| Compound | Symmetry | System | Functional | Remark | Result |
|---|---|---|---|---|---|
| Al2NiLu | Cmcm | lattice fixed to that of LuNiIn2 | r2SCAN meta-GGA | doubtful: the average over energy may be far from the value at the Fermi level itself, and can even change the other way | density of states within about 0.2 eV of the Fermi level 0.443 states/eV per atom |
| Ga5AlCu2Ni2Ir2 | I4mm | P = 16 GPa | r2SCAN meta-GGA | - | lattice constant a 4.132 Å; lattice constant c 16.91 Å; density 11.56 g/cm³; mean distance to the nearest neighbour 2.477 Å; shortest distance from Ni to its first shell of neighbours 2.438 Å; longest distance from Ni to its first shell of neighbours 2.922 Å |
| Yb2CN2Cl2 | C2/m | - | optB86b-vdW+U+SOC | - | mean electron effective mass 1.01 m_e |
| Sn4Cu2La3 | C2/m | - | HISS | - | volume 26.5 Å³/atom |